Calculated properties

[r2SCAN+U] FeO2 (space group Ima2) (remark: the magnetic order is undecided): maximum local magnetic moment = 3.12 μB, spontaneous magnetization = 0.00 T
[DFT-r2SCAN] calcite CaCO3 (space group R-3c): net magnetization = 0.00 μB/atom
[DFT-r2SCAN] AgTiNbO5 (space group P21/c): formation enthalpy = -2.52 eV atom⁻¹
[DFT-r2SCAN] Ba2Mg3O5 (space group C2/m): cell volume per atom = 13.9 Å³/atom
[derived from r2SCAN and from diffusion Monte Carlo on cohesion (with LDA's fixed nodes)] alpha-B6O: E_coh/V (DMC) = 0.864 eV/Å³
[r2SCAN+rVV10] Bi2Se3 (space group P21/m): shear modulus = 16 GPa, Young modulus = 41 GPa [measured: Bi2Se3 (rhombohedral, R-3m): Young's modulus 58.6 GPa (298 K, 360 nm polycrystalline (001)-oriented film on sapphire, nanoindentation)]
[r2SCAN+rVV10] Cr2Se2S (space group C2/c): net magnetization = 1.20 μB/atom
[r2SCAN+rVV10] Au4MoTe4 (space group P3): formation enthalpy = -0.04 eV atom⁻¹
[DFT-r2SCAN] Y2MgCo5Ni4 (space group Cm): net magnetization = 0.71 μB/atom
[DFT-r2SCAN] ZrZn11 (space group Pm-3m): cell volume per atom = 14.9 Å³/atom
[DFT-r2SCAN] Au2NbSbO6 (space group C2/m), (010) facet: surface formation energy = 0.80 J/m²
[r2SCAN+rVV10] SnMoN2 (space group P-3m1): net magnetization = 0.00 μB/atom
[DFT-r2SCAN] MgInO2 (space group R-3m): calculated E_g (direct) = 0.86 eV
[DFT-r2SCAN] ordered Ba0.25Sr1.75TiTcO6 (space group P4/mmm): net magnetization = 0.00 μB/atom
[DFT-HSE06] wurtzite MnO (space group P63mc): maximum local magnetic moment = 4.02 μB, spontaneous magnetization = 0.00 T, E(lowest non-FM order) − E(FM) = -167 meV per magnetic atom [measured: MnO (rock-salt, Fm-3m): ordered moment 4.7 μB (for Mn)]
[r2SCAN+rVV10] Bi4Se5 (space group R-3m): D_calc = 7.66 g cm⁻³, energy above the lowest-energy combination of other phases = 3 meV per atom, atomization energy per atom = 3.04 eV atom⁻¹, D(E_F) = 0.03 per eV per atom
[DFT-r2SCAN] NbPt3Si (space group P-4m2): net magnetization = 0.00 μB/atom
[DFT-r2SCAN] SrMg4O5 (space group P21/m): cell volume per atom = 11.6 Å³/atom
[DFT-r2SCAN] Tb2Ru2O7 pyrochlore: D_calc = 7.97 g cm⁻³, energy above the lowest-energy combination of other phases = -17 meV per atom
[r2SCAN+U] Ca3Co3Fe2O12 (space group I41/acd): cell volume per atom = 11.4 Å³/atom
[DFT-r2SCAN] Ru3Pd (space group P-6m2): D_calc = 12.27 g cm⁻³, energy above the lowest-energy combination of other phases = 62 meV per atom, atomization energy per atom = 5.69 eV atom⁻¹, D(E_F) = 0.69 per eV per atom
[DFT-r2SCAN] NbIrCu (space group Pnma), (013) surface: surface formation energy = 2.51 J/m²
[r2SCAN+rVV10] Cu3VS3 (space group P42/mnm): maximum local magnetic moment = 1.17 μB, spontaneous magnetization = 0.00 T, magnitude of the spin polarisation of the Fermi-level density of states = 0.00 %, E(lowest non-FM order) − E(FM) = -70 meV per magnetic atom
[DFT-r2SCAN] C11b NbSi2 (space group I4/mmm), (101) facet: workfunction = 4.85 eV [measured: NbSi2 (P6222): work function 4.19 eV (298 K)]